DD-r2SCANH with spin-orbit coupling gives ordered Ga0.2Al0.8Sb (No. 44) a calculated Eg of 1.45 eV. In experiments on Ga0.2Al0.8Sb (alloy, F-43m), the band gap is 1.49 eV (300 K, cast ingot, p-type 8.6e17 to 2.8e18 cm-3, optical).
G0W0 with spin-orbit coupling predicts that Lu4Nb3O12(AsO4) (No. 81) has a calculated Eg of 5.87 eV.
DFT (r2SCAN) gives V2H (No. 134) a calculated Eg of 0.00 eV. In experiments on VH0.5 (alloy), the band gap is 0 eV (a metal, no gap).
hybrid DFT (HSE06) gives ReIrAs4 (No. 18) a calculated Eg of 0.00 eV.
r2SCAN+rVV10 predicts that K3Cu3P2 (R-3m) has a calculated Eg of 1.39 eV.
DFT (r2SCAN) gives Ti2TaN3 (No. 164) a calculated Eg of 0.00 eV.
r2SCAN+rVV10 predicts that calcite-type AlBO3 has a calculated Eg of 6.82 eV.
DFT (r2SCAN) gives Sr(N3)2 (No. 68) a calculated Eg of 3.70 eV.
hybrid DFT (HSE06) predicts that Ca3BiCl3 (No. 221) has a calculated Eg of 2.64 eV.
hybrid DFT (HSE06) predicts that Mn2TiS6 (No. 164) has a calculated Eg of 0.46 eV.
hybrid DFT (HSE06) gives Th2HgP2O2 (No. 137) a calculated Eg of 0.70 eV.
DFT (r2SCAN) gives Mo2CuAl2B2 (Cmmm) a calculated Eg of 0.00 eV.
hybrid DFT (HSE06) gives Na2AuAs (No. 63) a calculated Eg of 0.79 eV.
hybrid DFT (HSE06) predicts that Na2(OH)Br (No. 11) has a calculated Eg of 4.97 eV.
hybrid DFT (HSE06) predicts that K2CaTiO4 (No. 82) has a calculated Eg of 5.31 eV.
hybrid DFT (HSE06) predicts that Sr2Pb2BrCl7 (Pm) has a calculated Eg of 4.60 eV.
G0W0 with spin-orbit coupling predicts that MgGeP2 (No. 115) has a calculated Eg of 1.26 eV. In experiments on MgGeP2 (sphalerite, F-43m), the band gap is 2.0 eV.
DD-r2SCANH with spin-orbit coupling predicts that matlockite-type BaIF (P4/nmm) has a calculated Eg of 5.91 eV.
r2SCAN+rVV10 gives Lu2BiO2 (No. 139) a calculated Eg of 0.00 eV. As measured, it has a band gap of 0 eV (ThCr2Si2 type, a metal, no gap).
hybrid DFT (HSE06) predicts that BrF3 (No. 36) has a calculated Eg of 4.12 eV.
DD-r2SCANH with spin-orbit coupling gives RbBr3 (R-3m) a calculated Eg of 3.89 eV.
hybrid DFT (HSE06) gives Au3TeI (No. 11) a calculated Eg of 0.65 eV.
hybrid DFT (HSE06) gives LiBaP (No. 198) a calculated Eg of 2.26 eV.
GW (G₀W₀@r2SCAN) predicts that Na2Sr2O3 (No. 166) (start: r²SCAN) has a calculated Eg of 5.41 eV.
hybrid DFT (HSE06) predicts that RaGeTeO6 (P312) has a calculated Eg of 4.76 eV.
DD-r2SCANH with spin-orbit coupling gives ordered CsBr0.5Cl2.5 (No. 166) a calculated Eg of 4.97 eV.
hybrid DFT (HSE06) gives BaGaSbO (No. 31) a calculated Eg of 1.60 eV.
GW (G₀W₀@r2SCAN) gives Zn3MoN4 (Pmn21) (start: r²SCAN) a calculated Eg of 3.33 eV.
hybrid DFT (HSE06) gives NaICl4 (No. 12) a calculated Eg of 3.30 eV.
DFT (r2SCAN) gives Na6Li2Hg (No. 129) a calculated Eg of 0.00 eV.
hybrid DFT (HSE06) gives NiCrO4 (Cmcm) a calculated Eg of 2.95 eV.
DD-RSH-CAM with spin-orbit coupling predicts that β-GaS (P63/mmc) has a calculated Eg of 2.98 eV. As measured, it has a band gap of 2.5 eV.